DFT results

With r²SCAN+rVV10, we obtain for Cs2MgBr4 [Pnma] a formation energy of -1.93 eV/atom.
Calculations on Ho3BiS6 [Ia-3, #206] with DFT (r2SCAN) yield a formation energy of -1.90 eV/atom.
With r²SCAN+U, we obtain for HfV4O6 [Pnma] a formation energy of -2.57 eV/atom.
With PBE0, we obtain for Sc5Ir2O12 [C2/m, #12] a formation energy of -2.62 eV/atom.